| Formula | Space group | System | Theory | Remark | Result |
|---|---|---|---|---|---|
| VSi2 | P6222 | V on Si's site | PBEsol + dilute-defect thermodynamics with r²SCAN vibrations | not checked against measurements | lg c_d at thermal equilibrium, 400 °C, stoichiometric material, c_d per lattice site -14.9; log10 of the equilibrium defect site fraction (per lattice site) at 400 °C, 0.2 at.% Si excess -33.1; log10 of the equilibrium defect site fraction (per lattice site) at 400 °C, 0.2 at.% V excess -2.7 |
| Al3Zr | Pm-3m | interstitial Al, in an open site, not as a dumbbell, lowest such form found | PBEsol + dilute-defect thermodynamics with r²SCAN vibrations | not checked against measurements | lg c_d at thermal equilibrium, 400 °C, stoichiometric material, c_d per lattice site -25.3; log10 of the equilibrium defect site fraction (per lattice site) at 400 °C, 0.2 at.% Al excess -24.2; log10 of the equilibrium defect site fraction (per lattice site) at 400 °C, 0.2 at.% Zr excess -26.2 |
| hexagonal palladium silicide (Pd2Si) | P-62m | palladium-on-silicon antisite, site of multiplicity 2 and symmetry -6.., lowest such form found | r²SCAN + dilute-defect thermodynamics with r²SCAN vibrations | not checked against measurements; the vibrations may not be converged with the k-points; the crystal distorts easily, so it may depend on the cell; may be far off, as the crystal is nearly unstable | lg c_d at thermal equilibrium, 400 °C, stoichiometric material, c_d per lattice site -11.6; log10 of the equilibrium defect site fraction (per lattice site) at 400 °C, 0.2 at.% Pd excess -2.9; log10 of the equilibrium defect site fraction (per lattice site) at 400 °C, 0.2 at.% Si excess -21.6 |
| Al3Sc | Pm-3m | interstitial Al, Al-Al dumbbell on Al's site, oriented about ⟨100⟩ | r²SCAN + dilute-defect thermodynamics with r²SCAN vibrations | not checked against measurements | lg c_d at thermal equilibrium, 400 °C, stoichiometric material, c_d per lattice site -20.0; log10 of the equilibrium defect site fraction (per lattice site) at 400 °C, 0.2 at.% Al excess -17.6; log10 of the equilibrium defect site fraction (per lattice site) at 400 °C, 0.2 at.% Sc excess -22.3 |
| HfSi2 | Cmcm | Hf vacancy | PBEsol + dilute-defect thermodynamics with r²SCAN vibrations | the same calculation in r2SCAN missed its lab check on diffusion in compounds | lg c_d at thermal equilibrium, 400 °C, stoichiometric material, c_d per lattice site -7.0; log10 of the equilibrium defect site fraction (per lattice site) at 400 °C, 0.2 at.% Hf excess -15.9; log10 of the equilibrium defect site fraction (per lattice site) at 400 °C, 0.2 at.% Si excess -2.5 |
| trigonal Pd2Al3 | P-3m1 | native palladium interstitial, in an open site, not as a dumbbell, lowest such form found | RPBE + dilute-defect thermodynamics with r²SCAN vibrations | not checked against measurements | lg c_d at thermal equilibrium, 400 °C, stoichiometric material, c_d per lattice site -3.2; log10 of the equilibrium defect site fraction (per lattice site) at 400 °C, 0.2 at.% Al excess -3.7; log10 of the equilibrium defect site fraction (per lattice site) at 400 °C, 0.2 at.% Pd excess -2.5 |
| hexagonal tantalum disilicide (TaSi2) | P6_222 | missing silicon atom | PBEsol + dilute-defect thermodynamics with r²SCAN vibrations | the same calculation in r2SCAN missed its lab check on diffusion in compounds | lg c_d at thermal equilibrium, 400 °C, stoichiometric material, c_d per lattice site -15.2; log10 of the equilibrium defect site fraction (per lattice site) at 400 °C, 0.2 at.% Si excess -21.6; log10 of the equilibrium defect site fraction (per lattice site) at 400 °C, 0.2 at.% Ta excess -8.7 |
| cubic trinickel silicide (Ni3Si) | Pm-3m | native silicon interstitial, Si-Ni dumbbell on Ni's site, oriented about ⟨100⟩ | PBEsol + dilute-defect thermodynamics with r²SCAN vibrations | not checked against measurements; uses lower magnetic states in which it wasn't relaxed | lg c_d at thermal equilibrium, 400 °C, stoichiometric material, c_d per lattice site -29.5; log10 of the equilibrium defect site fraction (per lattice site) at 400 °C, 0.2 at.% Ni excess -33.8; log10 of the equilibrium defect site fraction (per lattice site) at 400 °C, 0.2 at.% Si excess -25.2 |
| tetragonal Ru2Al3 | I4/mmm | ruthenium-on-aluminum antisite, site of multiplicity 4 and symmetry 4mm | PBEsol + dilute-defect thermodynamics with r²SCAN vibrations | not checked against measurements; uses lower magnetic states in which it wasn't relaxed | lg c_d at thermal equilibrium, 400 °C, stoichiometric material, c_d per lattice site -14.2; log10 of the equilibrium defect site fraction (per lattice site) at 400 °C, 0.2 at.% Al excess -25.5; log10 of the equilibrium defect site fraction (per lattice site) at 400 °C, 0.2 at.% Ru excess -2.8 |
| orthorhombic Cu3Al | Pmmn | native aluminum interstitial, in an open site, not as a dumbbell, lowest such form found, with the a axis shorter than b | RPBE + dilute-defect thermodynamics with r²SCAN vibrations | not checked against measurements | lg c_d at thermal equilibrium, 400 °C, stoichiometric material, c_d per lattice site -20.9; log10 of the equilibrium defect site fraction (per lattice site) at 400 °C, 0.2 at.% Al excess -20.8; log10 of the equilibrium defect site fraction (per lattice site) at 400 °C, 0.2 at.% Cu excess -21.1 |
| orthorhombic lutetium monosilicide (LuSi) | Cmcm | native lutetium interstitial, in an open site, not as a dumbbell, lowest such form found | r²SCAN + dilute-defect thermodynamics with r²SCAN vibrations | not checked against measurements | lg c_d at thermal equilibrium, 400 °C, stoichiometric material, c_d per lattice site -48.8; log10 of the equilibrium defect site fraction (per lattice site) at 400 °C, 0.2 at.% Lu excess -36.1; log10 of the equilibrium defect site fraction (per lattice site) at 400 °C, 0.2 at.% Si excess -57.3 |
| PtAl | P213 | Al on Pt's site paired with interstitial Pt, lowest such form found | RPBE + dilute-defect thermodynamics with r²SCAN vibrations | not checked against measurements | lg c_d at thermal equilibrium, 400 °C, stoichiometric material, c_d per lattice site -27.6; log10 of the equilibrium defect site fraction (per lattice site) at 400 °C, 0.2 at.% Al excess -21.9; log10 of the equilibrium defect site fraction (per lattice site) at 400 °C, 0.2 at.% Pt excess -31.4 |